Ni2O(PO4) [Pnma] / r2SCAN meta-GGA / shear modulus 67 GPa / Young's modulus 177 GPa
Bi2HgO5 [Pbca] / r2SCAN meta-GGA / shear modulus 28 GPa / Young's modulus 74 GPa
Li3FeSiO5 [Pna2_1] / r2SCAN+U / shear modulus 46 GPa / Young's modulus 116 GPa
ScNi2 [Fd-3m] / r2SCAN meta-GGA / shear modulus 67 GPa / Young's modulus 177 GPa
MgCrF6 [R-3] / r2SCAN+U / shear modulus 36 GPa / Young's modulus 76 GPa
SrNiH6 [R-3m] / r2SCAN meta-GGA / shear modulus 14 GPa / Young's modulus 37 GPa
Cd2ZnSe3 [Imm2] / r2SCAN+rVV10 / shear modulus 18 GPa / Young's modulus 50 GPa
Mg2AlSbN4 [Pmn21] / r2SCAN meta-GGA / shear modulus 79 GPa / Young's modulus 201 GPa
CsNaSe [P4/nmm] / r2SCAN+rVV10 / shear modulus 10 GPa / Young's modulus 26 GPa
Na2SnF6 [P4_2/mnm] / r2SCAN meta-GGA / shear modulus 18 GPa / Young's modulus 46 GPa
BaPo [Fm-3m] / r2SCAN meta-GGA / shear modulus 16 GPa / Young's modulus 41 GPa
Ti7Sn3H2 [Cmmm] / r2SCAN meta-GGA / shear modulus 49 GPa / Young's modulus 128 GPa
NiOsO4 [Cmmm] / r2SCAN+U / shear modulus 95 GPa / Young's modulus 243 GPa
Zr2ReIn [Fm-3m] / r2SCAN meta-GGA / shear modulus 51 GPa / Young's modulus 137 GPa
Fe5Ir3 [Cmmm] / r2SCAN meta-GGA / shear modulus 115 GPa / Young's modulus 296 GPa
Hf3TiN4 [R-3m] / r2SCAN meta-GGA / shear modulus 175 GPa / Young's modulus 433 GPa
Fe2Co3Ga [P-3m1] / r2SCAN meta-GGA / shear modulus 113 GPa / Young's modulus 286 GPa
thortveitite-type Sc2Ge2O7 [C2/m] / r2SCAN meta-GGA / shear modulus 61 GPa / Young's modulus 161 GPa
ZrBeB [P-6m2] / r2SCAN meta-GGA / shear modulus 161.2 GPa / Young's modulus 371 GPa
LaUN2 [R-3m] / r2SCAN meta-GGA / shear modulus 80 GPa / Young's modulus 205 GPa
Mn3Ga2O8 [C2/m] / r2SCAN meta-GGA / shear modulus 64 GPa / Young's modulus 165 GPa
Tm3RhO6 [R-3] / r2SCAN meta-GGA / shear modulus 60 GPa / Young's modulus 162 GPa
Ta2WRe [Fm-3m] / r2SCAN meta-GGA / shear modulus 126 GPa / Young's modulus 328 GPa
NaLi2BP2O8 [P-1] / r2SCAN+rVV10 / shear modulus 39 GPa / Young's modulus 98 GPa
K2NaCl3 [P-3m1] / r2SCAN meta-GGA / shear modulus 12 GPa / Young's modulus 29 GPa
CuAu-ordered In0.5Ga0.5P / r2SCAN meta-GGA / shear modulus 43 GPa / Young's modulus 110 GPa
HfVSi [I4/mmm], NSP calculation / r2SCAN meta-GGA / shear modulus 73.9 GPa / Young's modulus 194 GPa
PbSnTe2 [P4/mmm] / r2SCAN+rVV10 / shear modulus 29 GPa / Young's modulus 73 GPa
Mn5Ga8 [R3m] / r2SCAN meta-GGA / shear modulus 28 GPa / Young's modulus 74 GPa
YVO3 [Pnma] / r2SCAN+rVV10 / shear modulus 93 GPa / Young's modulus 242 GPa
Mg3NbRh4 [Pmmm] / r2SCAN meta-GGA / shear modulus 70 GPa / Young's modulus 181 GPa
Mn2Ni [Pnma] / r2SCAN meta-GGA / shear modulus 59 GPa / Young's modulus 150 GPa